Simulation summary

| Crystal | Symmetry | Functional | Volume [Å3/atom] |
|---|---|---|---|
| orthorhombic Ca3Te2Se | Immm, orthorhombic | vdW-DF2 | 32 |
| trigonal Sn3BiSbSe6 | P312, trigonal | HSEsol+SOC | 28 |